Computed values

crystal, system, theory, remark, result
InGaZnO4 (amorphous), "O atom (neighbours Zn at 1.87 Å (which has 4 O), Zn at 1.93 Å (5 O), Ga at 1.95 Å (5 O); 2.6 Å from the defect) at interstitial H (charge -1; as H on metal; nearest metals Ga at 1.8 Å, In at 1.9 Å, Ga at 2.7 Å, Zn at 3.0 Å and In at 3.1 Å)", LAK ΔSCF on r²SCAN geometries, "not checked against measurements; a learned potential made the glass; usually not the lowest form at this charge; without the cell's charged background, about 0.2 eV higher per unit of positive charge", O 1s core-level binding energy shift relative to the O average in the defect-free film -0.56 eV
amorphous SiO2 with 4.1 Si-CH3 per nm², "O atom (in O4Ru; bonded to Ru, and to Si of the surface) of reacted RuO4 (turned into CH3O4Ru (with CH3 from the slab, on Si)), coverage 0.69 per nm²", PBEsol ΔSCF on r²SCAN+rVV10 geometries, "not checked against measurements; one small patch, and a learned potential made the glass; other products may be lower", O 1s XPS chemical shift referenced to the O atom bonded to Ru in the free RuO4 molecule -2.34 eV